First-principles data

[HSE06] monoclinic HfO2, sulfur at the oxygen position adjacent to a vacancy on the hafnium sublattice, q = -1, S = 1/2, 3-fold coordinated O site with a mean Hf–O distance of 2.08 Å, approximate C1 symmetry (remark: this charge is never the stable one): N↑ − N↓ summed over all Hf atoms = 0.02 electrons, N↑ − N↓ summed over all O atoms = 0.36 electrons, N↑ − N↓ summed over all S atoms = 0.62 electrons
[DD-PBE0 on HSE06 geometries] ordered Hf0.5Zr0.5O2 [Pc], lanthanum at the zirconium position adjacent to yttrium at the zirconium position, polar orthorhombic phase, alternating Hf/Zr (001) layers, charge state -1, S = 1/2, approximately C1 symmetry (remark: this charge is never the stable one): N↑ − N↓ summed over all Hf atoms = -0.01 electrons, N↑ − N↓ summed over all La atoms = 0.04 electrons, N↑ − N↓ summed over all O atoms = 0.98 electrons, N↑ − N↓ summed over all Y atoms = -0.01 electrons, N↑ − N↓ summed over all Zr atoms = -0.01 electrons